First-principles data

SrCuZnF$_6$ in C2 was studied in r²SCAN shifted to the HSE06 gap, where its photon energy hν at the 1 per micron onset of direct absorption equals 4.79 eV, its computed E$_{onset}$ − E$_g$ equals 0.03 eV, its photon energy hν at the 10 per micron onset of direct absorption equals 7.99 eV, its direct optical absorption coefficient α at λ = 589 nm equals 0.00 per μm and its photovoltaic efficiency limit of a 0.5 μm film from direct optical transitions equals 0.0 %.

Within r²SCAN+rVV10 shifted to the HSE06 gap, C$_{11}$H$_{16}$BrN in P2$_1$ is found to have a photon energy hν at the 1 per micron onset of direct absorption of 5.06 eV, a computed E$_{onset}$ − E$_g$ of 0.06 eV, a photon energy hν at the 10 per micron onset of direct absorption of 5.31 eV, a direct optical absorption coefficient α at λ = 589 nm of 0.00 per μm and a photovoltaic efficiency limit of a 0.5 μm film from direct optical transitions of 0.0 %.

Within r²SCAN+U shifted to the HSE06 gap, Sr2Mn(BO3)2 in R-3m is found to have a photon energy hν at the 1 per micron onset of direct absorption of 5.59 eV, a computed E$_{onset}$ − E$_g$ of 1.26 eV, a photon energy hν at the 10 per micron onset of direct absorption of 6.39 eV, a direct optical absorption coefficient α at λ = 589 nm of 0.00 per μm and a photovoltaic efficiency limit of a 0.5 μm film from direct optical transitions of 0.0 %.

Within r²SCAN+rVV10 shifted to the HSE06 gap, Rb$_2$GaAlS$_4$ in Fddd is found to have a photon energy hν at the 1 per micron onset of direct absorption of 4.62 eV, a computed E$_{onset}$ − E$_g$ of 0.48 eV, a photon energy hν at the 10 per micron onset of direct absorption of 5.05 eV, a direct optical absorption coefficient α at λ = 589 nm of 0.00 per μm and a photovoltaic efficiency limit of a 0.5 μm film from direct optical transitions of 0.0 %.

MgMn$_2$(PO$_4$)$_2$ in C2/c was studied in r²SCAN+U shifted to the HSE06 gap, where its photon energy hν at the 1 per micron onset of direct absorption equals 5.79 eV, its computed E$_{onset}$ − E$_g$ equals 1.04 eV, its photon energy hν at the 10 per micron onset of direct absorption equals 7.20 eV, its direct optical absorption coefficient α at λ = 589 nm equals 0.00 per μm and its photovoltaic efficiency limit of a 0.5 μm film from direct optical transitions equals 0.0 %.

Within r²SCAN+rVV10 shifted to the HSE06 gap, Cs$_2$H$_2$F in C2/m is found to have a photon energy hν at the 1 per micron onset of direct absorption of 3.59 eV, a computed E$_{onset}$ − E$_g$ of 0.30 eV, a photon energy hν at the 10 per micron onset of direct absorption of 4.28 eV, a direct optical absorption coefficient α at λ = 589 nm of 0.00 per μm and a photovoltaic efficiency limit of a 0.5 μm film from direct optical transitions of 0.7 %.

RaCa$_2$MgSi$_2$O$_8$ in P$\bar{3}$ was studied in r²SCAN shifted to the HSE06 gap, where its photon energy hν at the 1 per micron onset of direct absorption equals 6.88 eV, its computed E$_{onset}$ − E$_g$ equals 0.21 eV, its photon energy hν at the 10 per micron onset of direct absorption equals 7.66 eV, its direct optical absorption coefficient α at λ = 589 nm equals 0.00 per μm and its photovoltaic efficiency limit of a 0.5 μm film from direct optical transitions equals 0.0 %.

Ba$_4$CaMn$_2$O$_9$ in P321 was studied in r²SCAN+U shifted to the HSE06 gap, where its photon energy hν at the 1 per micron onset of direct absorption equals 4.18 eV, its computed E$_{onset}$ − E$_g$ equals 0.06 eV, its photon energy hν at the 10 per micron onset of direct absorption equals 4.28 eV, its direct optical absorption coefficient α at λ = 589 nm equals 0.00 per μm and its photovoltaic efficiency limit of a 0.5 μm film from direct optical transitions equals 0.0 %.